Relaxed structures from a DFT study of interstitial O near the interface of amorphous HfO2 on amorphous InGaZnO4

They can include metastable forms and reference structures, such as a clean host or a free molecule. Learned potentials proposed many of the starting structures, and made any amorphous part.

A periodic cell (Ga20Hf40In20O161Zn20, charge +1, net moment 1 μB), relaxed in r2SCAN:
261
Lattice="11 0 0 0 11 0 0 0 26.3517" pbc="T T T"
O 7.867 1.049 0.063
O 6.041 8.407 0.113
In 1.71 9.323 0.24
O 4.368 5.712 0.439
O 5.17 0.095 0.471
Ga 0.862 4.346 0.717
O 3.426 8.274 0.671
In 9.524 2.171 0.891
O 10.37 5.606 0.888
Zn 5.216 2.032 0.993
O 0.2 7.97 1.127
O 7.622 9.787 1.54
Zn 6.967 7.511 1.598
O 7.173 5.443 1.681
In 4.828 9.576 1.824
In 1.871 1.052 1.906
In 9.687 9.562 1.866
O 0.729 10.306 1.859
O 0.738 2.85 1.986
O 1.832 5.374 1.994
Zn 7.25 0.606 2.067
O 3.644 2.166 2.2
Ga 8.986 5.526 2.236
In 3.625 6.613 2.199
O 8.775 7.469 2.314
O 6.601 2.435 2.355
Ga 0.645 6.782 2.483
O 9.214 3.681 2.642
O 9.23 0.889 2.667
O 5.345 7.757 2.789
O 3.19 10.457 2.84
Zn 2.937 3.788 2.898
Zn 6.169 4.227 2.869
O 1.977 7.839 3.145
O 5.837 10.868 3.41
O 4.5 4.899 3.471
Ga 1.606 9.63 3.587
Zn 4.221 0.952 3.712
O 10.451 5.945 3.651
Zn 8.128 2.461 3.829
In 0.089 3.857 3.79
O 10.315 9.306 3.942
O 1.21 0.627 4.106
O 7.655 5.992 4.519
In 9.106 7.614 4.523
In 10.173 0.395 4.6
O 1.981 4.002 4.592
In 5.773 7.181 4.751
Ga 6.82 10.382 4.857
O 6.774 3.26 5.041
O 3.659 6.826 4.979
O 7.269 8.651 5.013
O 10.183 2.651 5.201
O 8.155 0.67 5.255
O 3.728 1.747 5.394
In 3.646 4.803 5.549
O 2.045 9.446 5.461
Ga 7.261 4.812 5.874
In 2.002 0.653 6.094
Zn 5.421 2.168 6.058
Ga 2.98 8.016 6.15
O 5.641 5.606 6.325
O 5.959 0.086 6.355
O 9.901 7.54 6.487
O 10.933 10.775 6.516
Zn 0.366 8.835 6.738
O 4.734 8.471 6.756
Ga 10.613 3.073 6.94
Ga 7.716 0.982 7.095
O 0.065 4.783 7.432
O 8.335 4.905 7.378
O 1.793 7.462 7.432
Ga 4.851 10.146 7.489
O 0.97 1.942 7.627
O 3.282 4.506 7.577
Ga 9.753 6.111 7.586
O 6.439 2.258 7.71
Zn 5.565 6.959 7.732
O 3.135 10.79 7.724
O 9.174 2.184 7.776
Zn 1.738 5.62 8.06
O 8.425 10.624 8.131
In 10.367 0.428 8.469
O 7.21 7.248 8.719
O 0.576 9.584 8.841
In 7.787 3.493 8.908
O 5.725 10.405 9.078
Zn 1.974 2.31 9.185
Ga 2.352 10.031 9.238
Ga 4.196 4.53 9.256
O 4.531 6.441 9.275
O 10.232 6.677 9.344
In 7.536 9.175 9.277
Zn 5.487 1.428 9.409
O 3.886 2.669 9.549
O 3.627 8.907 9.906
O 6.092 4.468 9.986
Ga 10.923 8.319 10.02
O 2.4 5.42 10.07
O 7.189 1.95 10.245
O 2.118 0.467 10.337
O 10.056 0.967 10.473
Ga 3.159 7.158 10.489
O 9.285 9.027 10.55
O 8.981 4.029 10.589
In 6.342 6.566 10.569
Ga 9.635 5.726 10.826
O 1.213 2.805 10.931
Ga 4.894 9.883 10.996
O 1.41 7.917 11.059
O 6.42 8.735 11.132
O 5.087 0.701 11.292
In 8.238 0.596 11.362
Zn 0.612 0.469 11.575
In 3.381 1.811 11.576
Ga 1.737 4.436 11.582
Zn 6.737 3.222 11.685
O 8.205 6.495 11.755
O 0.045 5.222 11.88
O 4.538 6.739 11.896
O 3.519 3.909 12.031
In 10.039 3.095 12.224
In 8.87 8.538 12.558
O 4.021 9.473 12.62
O 0.119 9.814 12.557
O 7.981 2.106 12.872
Ga 4.442 5.186 12.878
Ga 1.125 8.273 12.96
O 7.973 10.414 13.004
O 6.158 4.439 13.053
O 10.882 1.489 13.192
Zn 5.245 8.227 13.248
O 2.692 1.004 13.346
O 2.084 6.646 13.439
O 10.48 7.395 13.358
O 1.301 3.889 13.542
Zn 7.889 5.392 13.503
O 9.544 4.411 13.894
O 6.727 7.166 13.916
Hf 0.282 5.629 14.107
Zn 10.433 10.72 14.058
Zn 3.296 10.304 14.181
O 7.907 7.664 14.316
Hf 1.489 2.133 14.467
Hf 7.472 0.931 14.616
O 4.283 5.481 14.701
O 1.857 8.829 14.716
O 5.69 2.232 15.062
O 4.707 8.232 15.191
Hf 3.003 7.094 15.278
Hf 5.697 4.2 15.391
O 9.035 10.853 15.368
O 0.738 0.291 15.544
O 7.438 5.042 15.462
O 8.472 2.296 15.731
O 6.141 10.815 15.721
O 1.675 5.6 15.83
O 2.933 2.604 15.851
O 0.137 2.776 15.915
O 10.221 5.955 15.85
O 3.443 10.666 16.079
Hf 9.215 4.214 16.164
Hf 4.556 1.25 16.526
Hf 10.046 1.147 16.594
Hf 5.763 9.05 16.748
Hf 1.286 9.684 16.745
O 7.457 8.09 16.923
O 2.374 7.836 17.12
O 10.768 8.227 17.116
O 5.464 4.31 17.328
Hf 0.571 6.373 17.423
Hf 1.785 3.346 17.477
O 10.885 4.314 17.646
O 5.026 7.389 17.85
O 10.479 10.578 17.831
O 8.296 4.668 17.892
O 5.86 1.467 18.04
Hf 9.016 8.766 18.139
Hf 6.707 6.123 18.193
O 9.344 1.993 18.293
O 3.487 2.295 18.269
O 2.246 10.249 18.346
O 2.101 5.147 18.548
O 5.101 9.908 18.527
O 1.042 1.935 18.602
O 7.968 10.428 18.574
Hf 3.523 8.493 19.025
Hf 5.222 3.216 19.158
O 8.087 7.211 19.2
Hf 9.802 3.807 19.299
O 10.567 6.119 19.299
Hf 9.646 0.436 19.651
Hf 2.555 0.839 19.68
O 5.806 5.314 19.716
O 1.647 7.777 19.689
Hf 6.303 0.242 19.761
O 9.961 8.915 19.973
O 6.842 2.516 20.166
O 4.558 1.269 20.37
Hf 1.369 5.773 20.368
O 8.583 4.803 20.502
O 0.492 0.173 20.606
O 2.987 9.929 20.613
O 0.409 4.032 20.697
O 4.253 7.593 20.654
O 9.668 2.227 20.762
O 4.163 3.821 20.79
O 8.098 0.177 20.94
Hf 9.246 6.702 20.906
Hf 0.768 9.127 21.048
O 2.257 1.997 21.369
O 5.975 9.915 21.443
Hf 4.654 5.715 21.607
Hf 7.542 3.545 21.75
O 0.146 7.017 21.745
Hf 0.367 2.243 21.871
O 7.896 7.823 21.865
O 2.532 5.925 21.982
Hf 4.117 2.33 22.322
O 6.497 5.197 22.289
Hf 4.167 9.224 22.258
Hf 7.886 9.775 22.404
O 2.066 8.683 22.598
O 10.065 9.549 22.566
O 4.019 0.222 22.837
O 8.943 5.613 22.841
O 6.153 2.422 22.872
O 5.074 7.381 23.089
O 4.135 4.285 23.213
O 8.705 2.884 23.272
O 0.593 0.816 23.446
O 0.399 3.402 23.512
Hf 1.519 6.957 23.453
Hf 7.238 6.715 23.558
O 8.501 0.105 24.018
O 7.239 8.754 24.12
O 3.246 2.115 24.293
Hf 9.677 4.421 24.351
Hf 10.388 10.417 24.375
O 3.948 9.264 24.506
O 6.107 0.302 24.568
Hf 7.294 1.991 24.584
O 0.083 6.02 24.598
O 2.943 6.337 24.701
Hf 4.109 0.238 24.87
O 5.881 5.839 24.887
O 0.6 8.627 24.886
Hf 1.188 2.064 24.998
Hf 3.988 4.349 25.181
O 8.485 6.337 25.247
Hf 4.571 7.419 25.317
O 8.228 3.6 25.624
O 5.556 3.063 25.724
Hf 7.26 10.021 25.792
O 10.779 0.808 25.918
O 10.735 3.346 25.921
Hf 10.145 7.273 25.869
O 9.288 9.247 25.908
O 2.249 3.687 26.014
O 2.365 0.385 26.115
Zn 6.845 4.83 26.238

A periodic cell (Ga20Hf40In20O161Zn20, charge +1, net moment 1 μB), relaxed in r2SCAN:
261
Lattice="11 0 0 0 11 0 0 0 26.3517" pbc="T T T"
O 7.888 1.057 0.051
O 6.069 8.405 0.113
In 1.734 9.318 0.255
O 4.399 5.71 0.449
O 5.192 0.089 0.464
Ga 0.878 4.346 0.72
O 3.454 8.274 0.676
In 9.544 2.168 0.899
O 10.384 5.603 0.897
Zn 5.242 2.03 0.998
O 0.217 7.971 1.131
O 7.637 9.795 1.536
Zn 6.986 7.51 1.609
O 7.191 5.438 1.7
In 4.851 9.578 1.831
In 1.89 1.053 1.916
In 9.703 9.572 1.871
O 0.748 10.307 1.857
O 0.754 2.849 1.984
O 1.853 5.373 1.991
Zn 7.275 0.611 2.073
O 3.666 2.165 2.198
Ga 9.003 5.524 2.249
In 3.65 6.609 2.217
O 8.796 7.471 2.312
O 6.631 2.436 2.353
Ga 0.663 6.777 2.484
O 9.263 0.869 2.651
O 9.231 3.673 2.651
O 5.369 7.761 2.796
O 3.207 10.456 2.838
Zn 2.959 3.785 2.904
Zn 6.194 4.221 2.903
O 1.996 7.839 3.136
O 5.852 10.875 3.403
O 4.514 4.895 3.474
Ga 1.619 9.627 3.585
Zn 4.235 0.951 3.719
O 10.467 5.944 3.652
In 0.109 3.855 3.795
Zn 8.147 2.466 3.851
O 10.339 9.308 3.937
O 1.228 0.636 4.099
O 7.671 6.007 4.54
In 9.128 7.621 4.527
In 10.194 0.397 4.598
O 2 4.008 4.591
In 5.794 7.202 4.769
Ga 6.838 10.397 4.852
O 6.775 3.287 5.033
O 3.678 6.832 4.965
O 7.297 8.671 5.001
O 8.168 0.699 5.232
O 10.201 2.653 5.205
O 3.741 1.748 5.396
O 2.062 9.447 5.447
In 3.654 4.816 5.559
Ga 7.269 4.826 5.894
In 2.019 0.645 6.091
Zn 5.429 2.182 6.067
Ga 2.999 8.024 6.137
O 5.973 0.105 6.34
O 5.643 5.614 6.332
O 9.918 7.542 6.488
O 10.957 10.767 6.502
O 4.757 8.483 6.73
Zn 0.389 8.825 6.766
Ga 10.634 3.078 6.947
Ga 7.733 1.004 7.084
O 0.074 4.79 7.439
O 8.338 4.914 7.4
O 1.823 7.46 7.42
Ga 4.867 10.16 7.477
O 0.996 1.944 7.616
O 3.28 4.504 7.585
Ga 9.762 6.119 7.593
O 6.46 2.273 7.706
Zn 5.551 6.971 7.739
O 3.134 10.748 7.712
O 9.188 2.192 7.77
Zn 1.745 5.629 8.083
O 8.444 10.625 8.085
In 10.391 0.418 8.443
O 7.195 7.272 8.703
O 0.578 9.563 8.839
In 7.798 3.489 8.924
O 5.73 10.426 9.062
Zn 2.043 2.266 9.159
In 7.548 9.201 9.248
Ga 2.364 10.001 9.25
Ga 4.201 4.537 9.262
O 4.509 6.441 9.272
O 10.247 6.694 9.344
Zn 5.5 1.409 9.435
O 3.938 2.68 9.556
O 6.095 4.487 10.024
O 3.639 8.903 9.973
O 2.384 5.409 10.106
Ga 10.882 8.358 10.069
O 2.169 0.464 10.299
O 7.161 1.993 10.281
O 10.079 0.956 10.414
Ga 3.147 7.15 10.532
O 9.016 3.987 10.598
In 6.326 6.596 10.568
O 9.257 9.055 10.604
Ga 9.626 5.709 10.788
O 1.353 2.739 10.953
O 1.388 7.926 11.06
O 6.476 8.779 11.091
Ga 4.907 9.861 11.068
O 5.082 0.682 11.329
In 8.286 0.668 11.341
Zn 0.643 0.658 11.548
In 3.4 1.836 11.581
Ga 1.714 4.401 11.607
Zn 6.718 3.363 11.708
O 8.179 6.428 11.656
O 0.001 5.191 11.912
O 4.534 6.76 11.892
O 3.502 3.925 12.121
In 9.8 3.244 12.465
In 8.524 8.456 12.524
O 0.287 9.99 12.554
O 4.158 9.429 12.735
O 7.898 2.188 12.894
Ga 4.441 5.238 12.898
Ga 1.07 8.366 12.931
O 8.045 10.521 13.007
O 10.757 1.593 13.21
O 6.167 4.551 13.169
O 2.641 1.047 13.348
O 10.41 7.483 13.295
O 2.023 6.697 13.401
Zn 5.441 8.248 13.419
O 1.22 3.946 13.612
Zn 7.75 5.842 13.785
O 7.144 7.664 13.817
Zn 10.24 10.73 13.92
O 9.442 4.617 14.072
Hf 0.266 5.727 14.052
Zn 3.271 10.342 14.135
Hf 1.407 2.133 14.469
Hf 7.372 0.94 14.6
O 4.186 5.494 14.735
O 1.837 8.862 14.717
O 5.609 2.252 15.064
Hf 2.964 7.157 15.242
O 4.683 8.213 15.29
Hf 5.629 4.226 15.4
O 9.228 7.133 15.44
O 8.937 10.866 15.361
O 0.647 0.317 15.513
O 8.369 2.324 15.725
O 7.337 5.138 15.666
O 6.057 10.827 15.713
O 1.459 5.814 15.814
O 2.835 2.636 15.871
O 0.043 2.775 15.946
O 10.015 6.199 16.025
O 3.326 10.729 16.048
Hf 9.142 4.144 16.217
Hf 4.492 1.27 16.533
Hf 9.972 1.118 16.558
Hf 1.335 9.772 16.706
Hf 5.798 9.034 16.759
O 7.483 8.087 16.965
O 2.452 7.885 17.133
O 10.857 8.309 17.218
O 5.358 4.266 17.34
Hf 1.727 3.366 17.499
O 10.876 4.471 17.544
Hf 0.732 6.541 17.635
O 5.075 7.396 17.912
O 10.467 10.643 17.853
O 5.817 1.464 18.034
O 8.297 4.628 17.954
O 9.346 2.078 18.248
Hf 6.728 6.109 18.18
Hf 9.033 8.779 18.165
O 3.431 2.268 18.272
O 2.24 10.304 18.351
O 5.097 9.918 18.516
O 2.131 5.136 18.582
O 7.979 10.449 18.579
O 0.978 2.064 18.727
Hf 3.554 8.505 19.025
Hf 5.183 3.21 19.159
O 8.118 7.179 19.194
Hf 9.872 3.874 19.296
O 10.602 6.071 19.362
Hf 9.638 0.528 19.625
O 1.631 7.713 19.601
Hf 2.537 0.856 19.707
O 5.831 5.279 19.714
Hf 6.297 0.26 19.764
O 9.974 8.822 19.994
O 6.816 2.481 20.149
O 4.531 1.269 20.375
O 8.631 4.8 20.532
Hf 1.425 5.743 20.464
O 0.455 0.172 20.606
O 2.964 9.914 20.608
O 9.656 2.283 20.749
O 4.243 7.585 20.658
O 4.13 3.832 20.797
O 0.447 4.04 20.759
O 8.117 0.193 20.936
Hf 9.269 6.718 20.931
Hf 0.76 9.125 21.051
O 2.246 1.983 21.414
O 5.98 9.928 21.433
Hf 4.696 5.709 21.62
Hf 7.558 3.511 21.711
O 0.2 7.009 21.762
Hf 0.354 2.24 21.894
O 7.889 7.835 21.854
O 2.581 5.946 22.048
Hf 4.12 2.331 22.336
O 6.542 5.183 22.288
Hf 4.17 9.22 22.264
Hf 7.894 9.783 22.395
O 2.071 8.698 22.595
O 10.095 9.535 22.56
O 4.028 0.215 22.839
O 6.165 2.41 22.855
O 8.989 5.675 22.864
O 5.1 7.381 23.084
O 4.172 4.282 23.225
O 8.719 2.902 23.257
O 0.599 0.815 23.452
O 0.41 3.4 23.526
Hf 1.536 6.989 23.503
Hf 7.261 6.721 23.563
O 8.524 0.11 24.002
O 7.263 8.762 24.116
O 3.261 2.108 24.296
Hf 9.691 4.429 24.354
Hf 10.399 10.414 24.38
O 3.964 9.256 24.502
O 6.124 0.305 24.562
Hf 7.303 2.003 24.58
O 0.103 6.021 24.622
O 2.961 6.344 24.729
Hf 4.125 0.234 24.874
O 5.9 5.84 24.887
O 0.624 8.622 24.894
Hf 1.203 2.06 25.009
Hf 4.011 4.353 25.195
O 8.491 6.339 25.27
Hf 4.598 7.42 25.33
O 8.236 3.611 25.61
O 5.574 3.057 25.72
Hf 7.275 10.028 25.793
O 10.796 0.801 25.919
O 10.745 3.345 25.926
Hf 10.153 7.272 25.886
O 9.306 9.251 25.907
O 2.265 3.687 26.012
O 2.384 0.381 26.115
Zn 6.87 4.847 26.25

A periodic cell (Ga20Hf40In20O161Zn20, charge +2), relaxed in r2SCAN:
261
Lattice="11 0 0 0 11 0 0 0 26.3517" pbc="T T T"
O 7.857 1.024 0.089
O 6.051 8.397 0.12
In 1.716 9.314 0.235
O 4.381 5.711 0.439
O 5.18 0.093 0.469
Ga 0.871 4.35 0.717
O 3.433 8.267 0.67
In 9.521 2.183 0.889
O 10.37 5.603 0.888
Zn 5.21 2.041 0.99
O 0.202 7.969 1.126
Zn 6.975 7.513 1.609
O 7.605 9.786 1.563
O 7.174 5.434 1.698
In 4.823 9.571 1.818
In 1.874 1.054 1.902
In 9.7 9.575 1.857
O 0.746 10.302 1.857
Zn 7.242 0.611 2.043
O 0.749 2.857 1.99
O 1.843 5.38 1.989
O 3.651 2.164 2.196
Ga 8.994 5.521 2.238
In 3.639 6.607 2.216
O 6.632 2.431 2.333
O 8.776 7.472 2.296
Ga 0.655 6.785 2.481
O 9.227 0.861 2.647
O 9.219 3.672 2.646
O 5.355 7.763 2.793
O 3.205 10.46 2.846
Zn 2.937 3.784 2.896
Zn 6.197 4.214 2.924
O 1.987 7.842 3.14
O 5.861 10.898 3.387
O 4.505 4.883 3.467
O 10.448 5.95 3.64
Ga 1.619 9.63 3.586
Zn 4.224 0.955 3.712
In 0.096 3.859 3.793
Zn 8.159 2.454 3.859
O 10.314 9.303 3.93
O 1.213 0.628 4.1
O 7.657 6.005 4.519
In 9.113 7.618 4.525
In 10.18 0.384 4.599
O 1.985 4.008 4.59
In 5.779 7.203 4.767
Ga 6.83 10.397 4.846
O 6.758 3.288 5.006
O 3.666 6.827 4.959
O 7.281 8.669 4.995
O 8.158 0.693 5.242
O 10.174 2.65 5.192
O 3.731 1.75 5.388
In 3.651 4.808 5.547
O 2.055 9.448 5.455
Ga 7.262 4.825 5.875
In 2.009 0.649 6.092
Zn 5.421 2.175 6.055
Ga 2.985 8.013 6.137
O 5.962 0.089 6.343
O 5.642 5.615 6.324
O 9.903 7.537 6.486
O 10.938 10.765 6.509
O 4.745 8.466 6.741
Zn 0.373 8.825 6.749
Ga 10.611 3.07 6.936
Ga 7.719 0.981 7.095
O 0.065 4.779 7.426
O 8.336 4.901 7.375
O 1.803 7.455 7.419
Ga 4.86 10.142 7.48
O 0.972 1.938 7.614
O 3.288 4.509 7.574
Ga 9.755 6.108 7.586
O 6.441 2.261 7.698
Zn 5.56 6.957 7.742
O 3.143 10.78 7.72
O 9.174 2.18 7.772
Zn 1.738 5.615 8.057
O 8.429 10.614 8.114
In 10.371 0.42 8.46
O 7.208 7.244 8.722
O 0.577 9.57 8.835
In 7.789 3.491 8.908
O 5.732 10.398 9.072
Zn 1.977 2.302 9.173
Ga 2.354 10.023 9.233
Ga 4.194 4.528 9.257
O 4.531 6.439 9.286
O 10.234 6.676 9.344
In 7.547 9.171 9.274
Zn 5.482 1.427 9.405
O 3.89 2.667 9.542
O 3.626 8.903 9.918
O 6.093 4.467 9.991
Ga 10.918 8.319 10.03
O 2.394 5.417 10.068
O 7.178 1.947 10.241
O 2.112 0.459 10.325
O 10.061 0.962 10.455
Ga 3.15 7.153 10.492
O 8.981 4.022 10.589
In 6.343 6.564 10.575
O 9.281 9.026 10.56
Ga 9.636 5.72 10.821
O 1.243 2.789 10.93
Ga 4.906 9.875 10.985
O 1.405 7.912 11.067
O 6.426 8.73 11.136
O 5.065 0.695 11.276
In 8.25 0.607 11.356
Zn 0.607 0.475 11.568
In 3.361 1.813 11.569
Ga 1.729 4.429 11.58
Zn 6.737 3.235 11.681
O 8.208 6.489 11.749
O 0.038 5.211 11.883
O 4.527 6.746 11.906
O 3.511 3.911 12.038
In 10.009 3.109 12.258
In 8.835 8.532 12.566
O 4.078 9.482 12.642
O 0.124 9.822 12.558
O 7.981 2.124 12.865
Ga 4.439 5.184 12.881
Ga 1.107 8.276 12.966
O 7.978 10.44 13.001
O 6.154 4.441 13.062
O 10.872 1.492 13.188
O 2.691 0.994 13.347
Zn 5.253 8.2 13.264
O 2.07 6.651 13.447
O 10.464 7.394 13.359
O 1.281 3.884 13.548
Zn 7.871 5.437 13.521
O 6.731 7.138 13.844
O 9.516 4.436 13.903
Zn 10.412 10.722 14.049
Hf 0.278 5.632 14.111
Zn 3.297 10.303 14.182
O 7.83 7.781 14.334
Hf 1.481 2.124 14.467
Hf 7.467 0.937 14.611
O 4.277 5.484 14.704
O 1.861 8.832 14.715
O 5.686 2.236 15.062
O 4.721 8.234 15.168
Hf 2.997 7.09 15.28
Hf 5.696 4.204 15.39
O 9.025 10.857 15.372
O 0.729 0.29 15.543
O 7.43 5.069 15.48
O 8.468 2.305 15.727
O 6.136 10.822 15.722
O 1.674 5.603 15.831
O 2.925 2.596 15.851
O 0.131 2.776 15.916
O 10.221 5.959 15.856
O 3.446 10.656 16.083
Hf 9.21 4.22 16.168
Hf 4.554 1.251 16.524
Hf 10.038 1.148 16.594
Hf 5.769 9.057 16.745
Hf 1.286 9.687 16.742
O 7.456 8.09 16.936
O 2.377 7.839 17.119
O 10.771 8.23 17.121
O 5.459 4.306 17.327
Hf 0.571 6.374 17.426
Hf 1.781 3.344 17.477
O 10.882 4.316 17.645
O 5.02 7.392 17.826
O 10.474 10.582 17.838
O 8.293 4.669 17.9
O 5.855 1.464 18.041
Hf 9.026 8.77 18.148
Hf 6.712 6.119 18.186
O 9.342 2.001 18.296
O 3.484 2.293 18.269
O 2.247 10.251 18.345
O 2.099 5.146 18.547
O 5.106 9.901 18.528
O 1.038 1.94 18.611
O 7.969 10.429 18.581
Hf 3.52 8.494 19.021
Hf 5.219 3.215 19.154
O 8.087 7.209 19.197
Hf 9.804 3.814 19.302
O 10.568 6.114 19.303
Hf 9.641 0.449 19.654
Hf 2.55 0.84 19.679
O 5.806 5.317 19.711
O 1.647 7.776 19.688
Hf 6.301 0.241 19.763
O 9.961 8.896 19.984
O 6.836 2.511 20.168
O 4.553 1.265 20.372
Hf 1.373 5.769 20.369
O 8.585 4.808 20.51
O 0.483 0.173 20.61
O 2.978 9.925 20.614
O 0.412 4.029 20.701
O 4.257 7.594 20.65
O 9.656 2.237 20.771
O 4.161 3.82 20.785
O 8.097 0.178 20.947
Hf 9.249 6.71 20.905
Hf 0.774 9.125 21.048
O 2.255 1.994 21.374
O 5.973 9.915 21.447
Hf 4.658 5.712 21.598
Hf 7.548 3.536 21.745
O 0.15 7.017 21.749
Hf 0.364 2.243 21.872
O 7.89 7.821 21.867
O 2.537 5.926 21.983
Hf 4.114 2.327 22.314
O 6.5 5.188 22.289
Hf 4.167 9.219 22.253
Hf 7.887 9.774 22.405
O 2.066 8.681 22.604
O 10.054 9.552 22.575
O 4.013 0.218 22.837
O 8.947 5.618 22.849
O 6.154 2.417 22.878
O 5.077 7.37 23.092
O 4.136 4.281 23.205
O 8.696 2.888 23.286
O 0.589 0.815 23.452
O 0.394 3.401 23.515
Hf 1.518 6.952 23.451
Hf 7.241 6.707 23.553
O 8.493 0.105 24.037
O 7.239 8.747 24.123
O 3.249 2.118 24.293
Hf 9.678 4.418 24.36
Hf 10.388 10.418 24.381
O 3.954 9.259 24.508
O 6.102 0.299 24.567
Hf 7.281 1.993 24.583
O 0.081 6.021 24.604
O 2.945 6.331 24.706
Hf 4.102 0.237 24.864
O 5.877 5.824 24.889
O 0.59 8.63 24.89
Hf 1.187 2.066 25
Hf 3.989 4.34 25.168
O 8.477 6.322 25.257
Hf 4.569 7.414 25.313
O 5.563 3.059 25.72
O 8.233 3.579 25.651
Hf 7.252 10.012 25.779
O 10.772 0.815 25.927
O 10.742 3.351 25.924
Hf 10.139 7.269 25.875
O 9.279 9.249 25.932
O 2.256 3.685 26.015
O 2.365 0.381 26.112
Zn 6.85 4.83 26.25
